Computed values

Calculations on CdMgSTe (11-20) (P3m1) (4.3-Å-thick slab) with HSE06@PBE yield a calculated band gap of 3.49 eV. Calculations on CoGePtSi (001) (P21) (16.5-Å-thick slab) with PBEsol yield a calculated band gap of 0.00 eV. Calculations on CdHgIr2O6 (Amm2) with PBE yield a calculated band gap of 0.00 eV. Calculations on SnO2 (P42/nmc) with HSE06 yield a calculated band gap of 2.19 eV. In the lab, SnO2 (phase not stated) shows a band gap of 3.5 eV (approximate value, undoped n-type). Calculations on a two-dimensional structure of S2Se4Sn3 (P-1) (2 ML) with HSE06@PBE yield a calculated band gap of 1.69 eV. With HSEsol, we obtain for diamond cubic elemental silicon (111) (Fd-3m) (d_slab = 18.9 Å, hydrogen termination) a calculated band gap of 1.42 eV. Measurements on bulk Si (Fd-3m) find a band gap of 1.1 eV (bulk). Calculations on Sc2O3 (R-3c) with PBE0 yield a calculated band gap of 6.84 eV. In experiments on Sc2O3 (cubic, Ia-3), the band gap is 6.0 eV. Calculations on GeO3Ti (R-3) with GLLB-SC yield a calculated band gap of 2.05 eV.